Computed values

BiAs3Te6 in P2_1/m / optPBE-vdW (remark: doubtful: it includes the strain energy of another functional's geometry) / ΔH_f: 0.0 eV/atom
NiPtOCl2 in C2/c / TM (remark: doubtful: it includes the strain energy of another functional's geometry) / ΔH_f: -0.5 eV/atom
ordered Ge0.875Si0.125 in P-4m2 / SevenNet-0 (machine-learned potential) / ΔH_f: 0.0 eV/atom
Pt4S6SeTe in P3m1 / MACE-MPA-0 (machine-learned potential) (remark: doubtful: it includes the strain energy of another functional's geometry) / ΔH_f: -0.3 eV/atom
ScPd5As in P4/mmm / SCAN+rVV10 / ΔH_f: -0.8 eV/atom
YbLa2O4I in P4/mmm / SCAN (remark: doubtful: it includes the strain energy of another functional's geometry) / ΔH_f: -3.1 eV/atom
alpha-boron trioxide in P3_121 / DFT-LDA / ΔH_f: -2.7 eV/atom [experiment: formation enthalpy = -2.62 eV/atom (α, hexagonal, 298 K)]
La2Rh4FeBi3 in P-4m2 / r²SCAN (remark: not the ground state) / ΔH_f: -0.5 eV/atom
Mo2WMn6Si3 in C2/m / rMS-RPBEl (remark: doubtful: it includes the strain energy of another functional's geometry) / ΔH_f: -0.2 eV/atom
Ti5MoRh4 in P4/mmm / DFT-LDA (remark: doubtful: it includes the strain energy of another functional's geometry) / ΔH_f: -0.7 eV/atom
BaSrMnZn2As2O2 in I4mm / MS-PBEl (remark: doubtful: it includes the strain energy of another functional's geometry) / ΔH_f: -1.3 eV/atom
Hf5N4 in I4/m / r²SCAN / ΔH_f: -1.8 eV/atom